DFT results

* In2Al5As4Bi3 (R3m): PET-OMat-S (machine-learned potential) bulk modulus 46 GPa
* La4Pt2Pd2As3P (Pmm2): SevenNet-l3i5 (machine-learned potential) energy relative to the Imm2 ordering -0.064 meV per atom